DFT-r2SCAN gives Sr3GeO4 (space group P21/m) a density ρ of 4.95 g/cc and a cohesive energy of 5.20 eV/atom.
DFT-r2SCAN predicts that monoclinic TiCrO$_4$ (space group P2$_1$/c) has a density ρ of 4.58 g/cc, an E$_{hull}$ (compound itself excluded from the hull) of 53 meV per atom, a cohesive energy of 5.96 eV/atom and a total density of states (TDOS) at E$_F$ of 0.11 per eV per atom.
DFT-r2SCAN predicts that Ni11Sb (space group P-3m1) has a largest atomic magnetic moment of 0.86 μ_B, a net magnetization of 0.58 T, a Fermi-level spin polarization magnitude of 69 % and an energy gain of the FM state over the most stable alternative spin configuration of 35 meV per magnetic atom.
HSE06 fit to orders gives TiBO3 (space group C2/c) (transition: Curie) a θ$_{CW}$ (HSE06, fit to magnetic configurations) of 9 K.